{"compound": "amorphous In-Ga-Zn oxide (In:Ga:Zn = 1:3:6)", "system": "O atom (bonded to 1 In, 1 Ga and 1 Zn; 2.91 Å from the defect) at an O vacancy holding two H (charge +2; as one H on metal and a hydroxyl; the missing O was bonded to 2 Ga and 1 Zn; nearest metals Ga at 1.8 Å, Ga at 1.9 Å, Zn at 2.6 Å, Zn at 3.2 Å and Ga at 3.4 Å)", "method": "LAK on r2SCAN geometries", "remark": "such values missed their lab check; a learned potential made the glass", "¹⁷O quadrupolar coupling constant C_Q [MHz]": 4.66}
{"compound": "amorphous phase of In-Ga-Zn-O with 1:4:1 cation stoichiometry", "system": "O atom (bonded to 3 Ga; 3.44 Å from the defect) at an O vacancy (charge 0; the missing O was bonded to 2 Ga; nearest metals Ga at 1.7 Å, Ga at 1.7 Å, Zn at 2.7 Å, Ga at 2.9 Å and Zn at 3.1 Å)", "method": "HSE06 on r2SCAN geometries", "remark": "such values missed their lab check; a learned potential made the glass", "¹⁷O quadrupolar coupling constant C_Q [MHz]": 3.41}